tetragonal BaSr2Cu [P4mm] was studied in DFT-r2SCAN (remark: doubtful), where its average vF equals 2.813 10⁵ m/s.

Within DFT-HSE06, AgInTe2 [I-42d] is found to have a calculated lowest direct bandgap of 0.958 eV. Measurements on AgInTe2 (I-42d) find a smallest direct gap of 1.12 eV (300 K, absorption).

trigonal BaYPd2Ga2 [P-3m1] was studied in r2SCAN+SOC, where its enthalpy of formation equals -0.8 eV atom⁻¹.

Within DFT-HSE06, monoclinic ordered InSnI0.5Br2.5 [Cm] is found to have a V/N of 39 Å³ per atom.